Simulation summary

When the [1-210]-oriented step edge, as found on vicinal surfaces inclined toward (10-10), on the (10-11) face of Co (P63/mmc, no. 194) (unreconstructed, terrace ending in a close pair of planes, one layer high, from the vicinal (20-21) surface with terraces 8.0 Å wide, second lowest-energy edge termination in PBEsol, whose least coordinated atom is Co with 6 neighbours) is calculated with RPBE on rescaled PBEsol geometries (remark: such dipoles came out smaller than the few measured ones), the dipole moment per step-edge period μ_step (positive for a work function decrease) is 0.196 D.